Relaxed structures from a DFT study of these cases:
- an O vacancy with 2 N in place of 2 O beside it near the interface of amorphous Al2O3 on β-Ga2O3(-201)
- an O vacancy near the interface of amorphous Al2O3 on β-Ga2O3(-201)

They can include metastable forms and reference structures, such as a clean host or a free molecule. Learned potentials proposed many of the starting structures, and made any amorphous part.

A periodic cell (Al48Ga60N2O159), relaxed in r2SCAN:
269
Lattice="10.5862 0 0 0.3246 10.5813 0 0 0 25.3893" pbc="T T T"
Al 0.465 9.921 0.035
Ga 5.972 8.685 0.129
Ga 3.678 6.668 0.217
Ga 7.839 0.145 0.438
Ga 9.879 2.26 0.353
Ga 1.693 4.243 0.435
O 3.385 4.862 0.806
O 5.45 6.951 0.788
O 7.609 9.076 1.035
O 0.991 2.675 1.077
O 6.212 4.017 1.147
O 0.397 5.517 1.073
O 4.763 9.961 1.104
O 9.597 0.474 1.183
O 3.885 1.917 1.233
O 8.388 6.138 1.172
O 6.655 1.44 1.259
O 2.615 7.705 1.285
O 10.495 8.499 1.316
O 1.854 10.436 1.312
O 8.833 3.395 1.426
Ga 6.471 5.899 2.023
Ga 4.351 3.776 2.08
Ga 2.087 1.617 2.23
Ga 8.701 8.038 2.197
Ga 3.22 9.288 2.175
Ga 1.049 7.202 2.254
Ga 5.079 0.807 2.422
Ga 7.284 2.913 2.48
Ga 9.396 4.962 2.492
Ga 10.854 10.131 2.638
O 4.952 5.324 3.116
O 2.775 3.232 3.154
O 7.133 7.377 3.161
O 3.331 0.408 3.3
O 5.519 2.543 3.332
O 9.907 6.738 3.268
O 7.678 4.653 3.364
O 2.095 6.05 3.42
O 4.311 8.208 3.414
O 1.506 8.856 3.412
O 0.638 1.101 3.484
O 9.267 9.466 3.459
O 6.474 10.274 3.509
O 8.338 1.78 3.604
O 10.543 3.949 3.575
Ga 3.806 6.517 3.953
Ga 6.007 8.555 4.029
Ga 1.68 4.381 4.071
Ga 7.808 0.12 4.177
Ga 10.02 2.288 4.154
Ga 9.775 6.935 5.146
Ga 3.224 0.569 5.158
Ga 5.407 2.685 5.194
Ga 7.587 4.808 5.218
Ga 1.406 9.003 5.257
O 4.927 0.999 5.727
O 9.294 5.252 5.729
O 0.882 7.319 5.733
O 3.1 9.476 5.745
O 7.101 3.12 5.765
O 2.085 1.775 5.942
O 4.258 3.896 5.924
O 1.524 4.547 5.932
O 6.446 6.02 5.933
O 3.706 6.652 5.853
O 5.901 8.756 5.908
O 7.704 0.303 6.015
O 9.89 2.445 5.998
O 8.628 8.111 5.96
O 10.803 10.218 5.963
Ga 4.894 5.439 6.929
Ga 4.147 8.398 6.931
Ga 0.52 1.192 6.968
Ga 8.134 2.081 7.042
Ga 2.705 3.317 6.956
Ga 10.312 4.202 6.998
Ga 1.932 6.283 6.956
Ga 7.092 7.537 6.986
Ga 9.256 9.643 7.016
Ga 6.303 10.524 7
O 2.582 7.822 7.939
O 9.351 0.836 8.001
O 6.572 1.495 8.044
O 0.956 2.972 7.978
O 8.765 3.626 8.035
O 3.157 5.089 7.977
O 0.385 5.71 8.027
O 5.333 7.178 7.966
O 4.761 9.94 7.98
O 7.5 9.291 8.054
O 1.573 0.101 8.152
O 3.751 2.256 8.17
O 5.94 4.392 8.201
O 8.127 6.455 8.22
O 10.328 8.538 8.166
Ga 3.259 0.564 8.693
Ga 1.422 9.001 8.733
Ga 5.419 2.73 8.759
Ga 9.804 6.905 8.813
Ga 7.615 4.808 8.86
Ga 0.856 3.139 9.839
Ga 3.066 5.25 9.849
Ga 5.289 7.321 9.832
Ga 9.302 0.964 9.877
Ga 7.478 9.457 9.969
O 0.427 1.423 10.314
O 9.253 9.818 10.321
O 2.563 3.567 10.369
O 4.752 5.675 10.443
O 6.972 7.723 10.422
O 3.215 0.684 10.535
O 5.347 2.864 10.624
O 4.149 8.533 10.586
O 1.362 9.126 10.574
O 8.197 2.187 10.67
O 10.312 4.297 10.713
O 7.528 4.929 10.719
O 1.899 6.435 10.654
O 9.693 7.064 10.689
N 6.633 10.538 11.23
Ga 1.483 0.32 11.469
Ga 6.571 1.75 11.612
Ga 3.569 2.507 11.632
Ga 2.595 7.97 11.572
Ga 4.782 10.085 11.626
Ga 8.771 3.689 11.741
Ga 5.796 4.612 11.737
Ga 0.318 5.897 11.686
Ga 10.097 8.804 11.698
Ga 7.93 6.781 11.801
O 1.972 1.923 12.518
O 10.821 10.349 12.492
O 4.187 4.064 12.624
O 2.903 9.653 12.585
O 4.524 1.242 12.664
O 8.466 8.47 12.689
O 7.041 3.28 12.76
O 9.16 5.484 12.782
O 6.386 6.132 12.757
O 0.614 7.61 12.82
O 9.875 2.557 12.921
O 1.391 4.874 12.87
O 3.499 6.971 12.961
O 5.597 8.991 13.005
Ga 0.95 3.203 13.302
Ga 7.229 9.795 13.363
Ga 3.082 5.267 13.457
Ga 5.214 7.329 13.51
Ga 10.251 0.926 13.783
Al 2.785 9.705 14.335
Al 4.717 1.069 14.397
N 6.563 1.113 14.396
Al 9.2 5.431 14.58
Al 0.49 7.688 14.627
Al 7.096 2.967 14.691
O 1.345 0.418 14.84
O 8.744 3.794 15.036
O 4.363 10.095 14.988
O 0.214 5.991 15.12
O 0.909 2.939 15.177
O 5.764 4.262 15.164
O 2.076 8.316 15.169
O 9.261 1.001 15.261
O 3.691 2.263 15.309
O 2.976 5.057 15.259
O 7.992 6.519 15.289
O 7.249 9.272 15.304
O 5.309 7.211 15.366
O 9.905 8.745 15.528
Al 6.405 5.841 15.786
Al 2.058 1.718 15.854
Al 7.084 0.528 16.098
Al 9.859 2.763 16.112
Al 4.132 3.853 16.054
Al 5.53 8.927 16.185
Al 8.33 8.057 16.294
Al 1.401 5.179 16.429
O 7.392 2.356 16.548
Al 10.192 10.34 16.484
O 5.548 0.064 17.022
Al 2.261 8.352 16.975
O 10.537 4.178 17.144
O 10.562 1.437 17.234
O 1.453 6.809 17.341
O 3.891 8.991 17.293
O 8.585 10.414 17.339
O 2.618 4.162 17.396
O 6.818 5.22 17.371
O 6.731 8.05 17.391
O 1 9.566 17.429
O 2.584 1.033 17.45
O 5.01 3.485 17.671
O 9.242 7.094 17.678
Al 4.034 0.082 17.887
Al 6.847 3.363 17.929
Al 1.071 0.531 18.271
Al 8.126 5.857 18.332
Al 3.741 4.11 18.71
Al 0.245 7.331 18.693
O 8.439 4.125 18.806
Al 7.698 0.47 18.948
Al 10.201 4.044 18.861
O 6.605 1.89 19.087
Al 6.602 8.192 19.143
O 4.332 0.417 19.631
O 10.653 5.68 19.551
O 2.065 7.882 19.618
O 4.122 5.538 19.664
O 7.459 6.71 19.732
O 4.899 8.3 19.73
O 7.489 9.559 19.784
O 1.133 0.167 19.928
O 0.437 2.836 19.85
O 10.258 8.547 19.893
O 9.079 0.643 19.958
O 3.446 2.909 19.98
Al 3.567 7.155 20.123
Al 5.189 2.057 20.237
Al 1.91 3.034 20.822
Al 1.208 9.081 20.813
Al 4.397 9.692 20.787
Al 10.498 1.238 20.914
O 5.79 3.692 20.943
Al 9.04 9.545 20.907
Al 5 5.27 21.33
Al 0.294 5.767 21.304
Al 7.961 6.445 21.414
O 1.64 4.622 21.666
O 2.89 9.404 21.747
O 9.21 5.182 21.831
O 4.054 6.827 21.808
O 5.403 1.44 21.932
O 8.632 7.98 21.936
O 10.593 10.187 21.921
O 1.548 1.788 21.956
O 0.869 7.276 21.988
O 6.374 6.209 22.085
O 5.51 9.294 22.092
O 9.48 2.171 22.247
O 8.132 10.493 22.354
Al 6.14 0.039 22.749
Al 5.591 3.099 22.742
O 4.267 4.365 22.746
Al 5.455 7.616 22.834
Al 8.873 3.695 22.91
Al 9.254 0.613 23.235
Al 2.633 4.74 23.164
O 7.171 3.67 23.478
Al 3.082 9.386 23.543
Al 1.727 1.699 23.682
Al 0.956 7.345 23.722
Al 8.608 8.274 23.687
O 6.897 7.947 23.993
O 3.041 0.505 24.095
O 2.051 3.387 24.147
O 2.167 6.107 24.211
O 9.846 7.018 24.243
O 4.24 8.131 24.187
O 1.509 8.926 24.253
O 0.23 1.005 24.361
O 5.254 2.383 24.388
O 9.738 4.126 24.413
O 9.412 9.704 24.418
O 6.179 10.477 24.502
O 8.255 1.66 24.682
Al 6.793 2.855 25.142
Al 4.47 0.945 25.15
Al 9.574 5.638 25.308

A periodic cell (Al48Ga60N2O159), relaxed in r2SCAN:
269
Lattice="10.5862 0 0 0.3246 10.5813 0 0 0 25.3893" pbc="T T T"
Al 0.472 9.91 0.041
Ga 5.966 8.673 0.122
Ga 3.676 6.649 0.237
Ga 7.834 0.134 0.442
Ga 9.877 2.241 0.371
Ga 1.696 4.226 0.454
O 3.385 4.843 0.822
O 5.45 6.931 0.779
O 7.608 9.06 1.026
O 0.995 2.652 1.078
O 0.406 5.505 1.075
O 4.764 9.951 1.106
O 9.595 0.457 1.183
O 3.886 1.905 1.244
O 6.204 4.003 1.157
O 8.391 6.127 1.173
O 6.648 1.428 1.258
O 2.606 7.691 1.289
O 10.493 8.482 1.316
O 1.85 10.418 1.323
O 8.82 3.38 1.424
Ga 6.457 5.88 2.034
Ga 4.341 3.756 2.108
Ga 8.691 8.018 2.2
Ga 3.215 9.268 2.187
Ga 2.079 1.597 2.252
Ga 1.043 7.182 2.271
Ga 5.065 0.791 2.441
Ga 7.272 2.894 2.494
Ga 9.384 4.941 2.502
Ga 10.844 10.108 2.646
O 4.938 5.308 3.132
O 2.76 3.21 3.17
O 7.117 7.359 3.16
O 3.316 0.383 3.315
O 9.896 6.712 3.272
O 5.507 2.522 3.351
O 7.663 4.638 3.367
O 2.082 6.019 3.436
O 4.293 8.175 3.42
O 1.486 8.829 3.424
O 0.626 1.077 3.497
O 9.254 9.447 3.458
O 6.463 10.246 3.508
O 8.333 1.755 3.602
O 10.532 3.919 3.579
Ga 3.788 6.489 3.991
Ga 5.987 8.531 4.039
Ga 1.665 4.354 4.105
Ga 7.793 0.097 4.182
Ga 10.009 2.261 4.181
Ga 3.196 0.526 5.187
Ga 5.385 2.649 5.229
Ga 7.558 4.779 5.226
Ga 9.75 6.889 5.156
Ga 1.37 8.963 5.274
O 4.906 0.953 5.727
O 9.27 5.205 5.732
O 0.852 7.277 5.745
O 3.066 9.429 5.748
O 7.089 3.085 5.753
O 3.666 6.599 5.887
O 5.856 8.704 5.911
O 7.686 0.271 6.015
O 2.073 1.727 5.997
O 9.876 2.402 6.024
O 4.226 3.845 5.966
O 1.501 4.491 5.963
O 6.403 5.956 5.976
O 8.598 8.064 5.957
O 10.787 10.182 6.007
Ga 0.506 1.148 7.027
Ga 8.105 2.047 7.042
Ga 2.701 3.253 7.029
Ga 10.289 4.156 7.017
Ga 4.861 5.365 6.999
Ga 1.899 6.237 6.979
Ga 7.045 7.501 6.989
Ga 4.093 8.352 6.954
Ga 9.212 9.605 7.019
Ga 6.256 10.496 7.021
O 9.31 0.803 8.039
O 6.556 1.472 8.02
O 0.928 2.921 8.022
O 3.106 5.031 8.024
O 0.339 5.678 8.023
O 5.268 7.119 7.991
O 2.512 7.795 7.959
O 7.454 9.235 8.008
O 4.698 9.896 7.977
O 8.732 3.583 8.055
O 1.557 0.085 8.24
O 8.076 6.415 8.223
O 10.263 8.534 8.217
O 3.754 2.204 8.273
O 5.883 4.287 8.279
Ga 3.261 0.517 8.816
Ga 7.561 4.766 8.85
Ga 9.757 6.87 8.803
Ga 1.369 8.984 8.772
Ga 5.434 2.599 8.948
Ga 9.148 0.956 9.902
Ga 0.786 3.079 9.878
Ga 2.988 5.165 9.902
Ga 5.17 7.264 9.858
Ga 7.276 9.459 9.902
O 0.271 1.405 10.424
O 6.86 7.703 10.408
O 9.024 9.841 10.429
O 2.476 3.499 10.472
O 4.664 5.619 10.493
O 3.96 8.445 10.583
O 1.202 9.128 10.626
N 5.839 0.115 10.662
O 3.068 0.68 10.666
O 10.199 4.262 10.665
O 7.46 4.911 10.722
O 1.805 6.37 10.666
O 9.64 7.03 10.667
O 8.039 2.103 10.82
O 5.3 2.849 10.805
Ga 4.661 9.982 11.532
Ga 1.314 0.323 11.612
Ga 2.416 7.923 11.629
Ga 8.638 3.698 11.719
Ga 0.225 5.817 11.661
Ga 7.855 6.694 11.711
Ga 10.045 8.8 11.669
Ga 3.548 2.44 11.758
Ga 5.691 4.551 11.805
Ga 6.444 1.475 11.857
O 2.784 9.632 12.619
O 1.968 1.822 12.659
O 4.078 4.041 12.725
O 6.307 6.125 12.743
O 8.481 8.255 12.675
O 10.623 10.378 12.654
O 9.109 5.502 12.782
O 0.63 7.621 12.795
O 5.635 8.938 12.849
O 4.663 1.296 12.935
O 9.703 2.669 12.919
O 6.964 3.424 12.921
O 1.249 4.779 12.885
O 3.396 6.94 12.973
Ga 0.842 3.061 13.305
Ga 9.116 0.99 13.384
Ga 5.112 7.317 13.446
Ga 7.315 9.459 13.387
Ga 2.924 5.242 13.456
N 7.251 0.735 13.558
Al 2.672 9.719 14.358
Al 9.197 5.592 14.568
Al 0.508 7.742 14.591
Al 4.573 1.012 14.676
Al 7.063 3.478 14.702
O 4.32 9.959 14.858
O 0.205 6.087 15.137
O 1.31 0.302 15.174
O 0.941 2.994 15.152
O 8.751 3.985 15.153
O 5.67 4.539 15.202
O 2.088 8.284 15.194
O 9.256 1.179 15.274
O 2.905 5.135 15.274
O 7.988 6.675 15.313
O 5.271 7.349 15.319
O 7.266 9.35 15.299
O 3.611 2.309 15.413
O 9.948 8.852 15.456
Al 7.364 0.612 15.834
Al 6.381 6.077 15.862
Al 1.94 1.761 15.998
Al 9.968 2.872 16.03
Al 4.057 3.956 16.078
Al 5.499 9.007 16.094
O 7.057 2.413 16.178
Al 10.554 10.463 16.182
Al 8.401 8.218 16.349
Al 1.419 5.279 16.438
O 5.433 0.361 16.53
Al 2.315 8.409 16.989
O 10.608 4.244 17.13
O 0.153 1.536 17.163
O 8.633 10.502 17.233
O 3.959 9.109 17.276
O 2.642 4.253 17.427
O 6.839 5.291 17.363
O 1.493 6.871 17.376
O 6.704 8.176 17.365
O 1.042 9.594 17.464
O 2.624 1.116 17.56
O 5.009 3.542 17.66
O 9.264 7.178 17.676
Al 4.112 0.217 17.798
Al 6.816 3.387 17.793
Al 1.096 0.548 18.316
Al 8.2 5.865 18.303
Al 3.761 4.138 18.736
O 8.479 4.084 18.656
Al 0.28 7.393 18.698
Al 10.248 4.054 18.833
Al 7.8 0.477 18.865
O 6.665 1.897 18.931
Al 6.628 8.207 19.133
O 4.483 0.419 19.547
O 10.625 5.711 19.537
O 2.097 7.905 19.642
O 4.15 5.557 19.686
O 7.505 6.717 19.698
O 4.929 8.296 19.728
O 7.549 9.582 19.723
O 0.477 2.857 19.838
O 9.134 0.678 19.929
O 10.293 8.582 19.91
O 1.173 0.192 19.967
O 3.492 2.907 19.98
Al 5.28 2.074 20.19
Al 3.591 7.172 20.159
Al 4.454 9.722 20.748
Al 1.951 3.042 20.822
Al 1.242 9.107 20.833
Al 10.527 1.261 20.937
O 5.848 3.694 20.917
Al 9.066 9.572 20.905
Al 5.036 5.27 21.327
Al 0.311 5.777 21.295
Al 7.989 6.462 21.394
O 1.668 4.639 21.651
O 2.947 9.432 21.736
O 9.225 5.188 21.817
O 4.078 6.826 21.834
O 5.443 1.44 21.889
O 8.648 7.998 21.927
O 10.613 10.21 21.927
O 1.563 1.816 21.968
O 0.89 7.281 21.99
O 6.403 6.223 22.058
O 5.561 9.299 22.056
O 9.495 2.185 22.247
O 8.155 10.52 22.329
Al 6.165 0.045 22.743
Al 5.613 3.085 22.73
O 4.284 4.342 22.713
Al 5.48 7.63 22.828
Al 8.884 3.707 22.913
Al 9.265 0.623 23.244
Al 2.659 4.747 23.161
O 7.18 3.669 23.476
Al 3.107 9.403 23.542
Al 1.736 1.713 23.698
Al 0.982 7.346 23.726
Al 8.628 8.263 23.688
O 6.917 7.94 23.986
O 3.053 0.52 24.099
O 2.059 3.405 24.15
O 2.211 6.122 24.206
O 9.869 7.014 24.24
O 4.275 8.164 24.182
O 1.529 8.935 24.244
O 0.237 1.008 24.365
O 5.268 2.371 24.375
O 9.743 4.134 24.412
O 9.422 9.701 24.409
O 6.189 10.472 24.492
O 8.259 1.651 24.682
Al 4.484 0.94 25.162
Al 6.8 2.852 25.15
Al 9.586 5.64 25.315

A periodic cell (Al48Ga60N2O159), relaxed in r2SCAN:
269
Lattice="10.5862 0 0 0.3246 10.5813 0 0 0 25.3893" pbc="T T T"
Al 0.451 9.941 0.034
Ga 5.967 8.683 0.13
Ga 3.672 6.667 0.221
Ga 7.824 0.146 0.426
Ga 9.869 2.261 0.351
Ga 1.682 4.241 0.452
O 3.373 4.862 0.824
O 5.443 6.947 0.794
O 7.6 9.079 1.045
O 0.977 2.675 1.094
O 0.387 5.521 1.082
O 4.76 9.955 1.114
O 9.586 0.471 1.185
O 3.878 1.913 1.248
O 6.204 4.018 1.167
O 8.38 6.137 1.178
O 6.648 1.432 1.276
O 2.608 7.699 1.296
O 10.483 8.498 1.322
O 1.845 10.435 1.323
O 8.817 3.387 1.43
Ga 6.457 5.891 2.029
Ga 4.341 3.765 2.088
Ga 2.077 1.607 2.237
Ga 8.688 8.033 2.2
Ga 3.213 9.282 2.178
Ga 1.037 7.195 2.257
Ga 5.075 0.793 2.427
Ga 7.273 2.898 2.491
Ga 9.381 4.953 2.493
Ga 10.841 10.12 2.639
O 4.94 5.313 3.129
O 2.764 3.218 3.164
O 7.121 7.366 3.171
O 3.323 0.392 3.31
O 5.509 2.527 3.346
O 9.893 6.726 3.277
O 7.668 4.637 3.376
O 2.077 6.039 3.43
O 4.296 8.198 3.431
O 1.494 8.843 3.42
O 0.628 1.085 3.494
O 9.259 9.453 3.472
O 6.46 10.261 3.532
O 8.324 1.767 3.621
O 10.524 3.937 3.583
Ga 3.79 6.503 3.957
Ga 5.995 8.54 4.038
Ga 1.663 4.367 4.071
Ga 7.798 0.104 4.188
Ga 10.011 2.271 4.16
Ga 3.215 0.534 5.167
Ga 5.396 2.651 5.204
Ga 7.573 4.776 5.227
Ga 9.756 6.908 5.152
Ga 1.392 8.974 5.263
O 4.913 0.968 5.749
O 9.277 5.225 5.743
O 0.863 7.291 5.745
O 7.087 3.089 5.785
O 3.085 9.446 5.766
O 4.244 3.856 5.936
O 1.508 4.507 5.934
O 6.429 5.986 5.948
O 3.687 6.619 5.862
O 5.885 8.729 5.926
O 7.692 0.27 6.033
O 2.072 1.732 5.956
O 9.879 2.406 6.009
O 8.612 8.083 5.98
O 10.794 10.184 5.987
Ga 4.873 5.402 6.934
Ga 4.128 8.365 6.948
Ga 0.513 1.151 6.985
Ga 2.691 3.273 6.96
Ga 10.303 4.157 6.995
Ga 1.919 6.245 6.954
Ga 7.071 7.506 6.996
Ga 9.245 9.609 7.032
Ga 6.284 10.489 7.016
Ga 8.122 2.038 7.051
O 9.336 0.795 8.024
O 0.941 2.921 7.988
O 8.754 3.583 8.04
O 3.135 5.04 7.978
O 0.377 5.661 8.022
O 5.309 7.142 7.979
O 2.566 7.78 7.955
O 4.749 9.902 8.015
O 6.561 1.45 8.069
O 7.478 9.262 8.085
O 1.561 0.064 8.19
O 3.729 2.209 8.186
O 5.917 4.351 8.208
O 8.112 6.427 8.22
O 10.316 8.503 8.187
Ga 3.246 0.523 8.737
Ga 5.399 2.688 8.761
Ga 7.601 4.774 8.83
Ga 9.801 6.855 8.799
Ga 1.413 8.958 8.755
Ga 0.837 3.069 9.847
Ga 3.021 5.188 9.844
Ga 5.233 7.29 9.845
Ga 9.268 0.906 9.899
Ga 7.457 9.387 9.997
O 0.394 1.363 10.348
O 9.224 9.756 10.345
O 2.539 3.501 10.383
O 4.712 5.621 10.421
O 6.926 7.665 10.432
O 3.209 0.639 10.589
O 5.316 2.779 10.627
O 1.866 6.373 10.646
O 4.096 8.49 10.621
O 1.332 9.077 10.605
O 8.138 2.102 10.705
O 10.276 4.225 10.694
O 7.515 4.887 10.689
O 9.691 6.978 10.671
N 6.665 10.414 11.401
Ga 1.438 0.273 11.523
Ga 2.543 7.898 11.623
Ga 6.501 1.682 11.673
Ga 3.528 2.44 11.669
Ga 8.748 3.625 11.722
Ga 5.733 4.567 11.684
Ga 0.301 5.806 11.679
Ga 7.917 6.631 11.743
Ga 10.116 8.715 11.677
Ga 4.72 10.019 11.725
O 10.763 10.283 12.523
O 1.933 1.865 12.567
O 4.16 3.997 12.636
O 2.877 9.623 12.632
O 4.561 1.217 12.727
O 6.97 3.3 12.69
O 6.352 6.053 12.728
O 8.503 8.254 12.651
O 9.136 5.391 12.796
O 0.66 7.536 12.798
O 9.798 2.507 12.942
O 1.35 4.769 12.854
O 3.452 6.855 12.957
O 5.499 8.842 13.033
Ga 7.21 9.453 13.205
Ga 0.88 3.128 13.38
Ga 3.02 5.165 13.478
Ga 5.15 7.173 13.547
Ga 10.122 0.877 13.796
Al 2.77 9.737 14.389
Al 4.659 1.194 14.518
Al 6.901 3.249 14.522
Al 9.137 5.427 14.62
Al 0.539 7.617 14.615
N 6.397 1.553 14.769
O 1.224 0.366 14.897
O 4.362 10.158 15.007
O 8.543 3.818 15.107
O 0.183 5.939 15.125
O 0.728 2.931 15.222
O 5.675 4.45 15.194
O 2.121 8.28 15.161
O 7.258 9.39 15.152
O 9.118 0.897 15.271
O 3.491 2.306 15.347
O 2.892 5.038 15.28
O 7.987 6.594 15.314
O 5.284 7.261 15.387
O 9.966 8.706 15.447
Al 6.413 5.965 15.923
Al 7.24 0.559 16.03
Al 1.847 1.718 15.985
Al 4.068 3.858 16.092
Al 5.538 8.994 16.139
Al 9.601 2.713 16.277
Al 8.395 8.172 16.345
Al 10.298 10.258 16.409
Al 1.344 5.123 16.456
Al 2.326 8.284 16.966
O 5.649 0.035 17.078
O 0.12 1.34 17.131
O 7.99 2.194 17.161
O 10.452 4.148 17.21
O 1.48 6.765 17.34
O 6.746 8.04 17.319
O 3.933 8.986 17.277
O 8.661 10.15 17.251
O 2.611 4.136 17.433
O 6.911 5.194 17.415
O 2.61 0.973 17.483
O 1.032 9.456 17.453
O 5.062 3.495 17.666
O 9.286 7.138 17.692
Al 4.094 0.08 17.904
Al 6.949 3.375 18.108
Al 1.112 0.423 18.288
Al 8.175 5.919 18.38
Al 3.779 4.1 18.721
Al 0.294 7.383 18.692
Al 7.749 0.577 18.788
Al 10.188 4.091 18.943
O 8.439 4.242 19.026
Al 6.617 8.277 19.09
O 6.562 1.911 19.188
O 10.693 5.729 19.571
O 2.082 7.892 19.622
O 4.321 0.426 19.657
O 4.147 5.546 19.659
O 7.458 6.808 19.723
O 4.915 8.33 19.712
O 7.514 9.648 19.696
O 9.112 0.689 19.868
O 0.442 2.86 19.872
O 10.274 8.575 19.905
O 1.15 0.164 19.955
O 3.451 2.926 20.004
Al 3.594 7.167 20.104
Al 5.159 2.053 20.29
Al 1.913 3.061 20.838
Al 1.205 9.088 20.846
Al 9.022 9.611 20.843
Al 4.391 9.698 20.797
Al 10.497 1.267 20.892
O 5.777 3.708 20.982
Al 5.005 5.291 21.344
Al 0.306 5.816 21.319
Al 7.964 6.496 21.396
O 1.64 4.652 21.687
O 9.22 5.239 21.849
O 4.068 6.856 21.796
O 2.89 9.416 21.771
O 8.622 8.035 21.921
O 10.57 10.236 21.907
O 5.351 1.463 21.987
O 1.555 1.811 21.966
O 0.88 7.326 22.005
O 6.387 6.23 22.081
O 5.517 9.309 22.094
O 9.475 2.207 22.238
O 8.118 10.553 22.32
Al 6.134 0.063 22.751
Al 5.582 3.128 22.77
O 4.269 4.41 22.783
Al 5.464 7.633 22.829
Al 8.87 3.733 22.903
Al 9.242 0.642 23.212
Al 2.628 4.755 23.185
O 7.172 3.695 23.496
Al 3.087 9.402 23.559
Al 1.724 1.712 23.688
Al 0.958 7.37 23.74
Al 8.609 8.291 23.671
O 6.901 7.958 23.996
O 3.04 0.521 24.113
O 2.045 3.4 24.164
O 2.167 6.129 24.225
O 9.846 7.04 24.247
O 4.247 8.144 24.194
O 1.509 8.95 24.269
O 0.222 1.023 24.364
O 5.255 2.411 24.42
O 9.733 4.143 24.419
O 9.397 9.726 24.406
O 6.185 10.492 24.51
O 8.247 1.673 24.689
Al 4.475 0.963 25.156
Al 6.805 2.877 25.152
Al 9.569 5.656 25.308
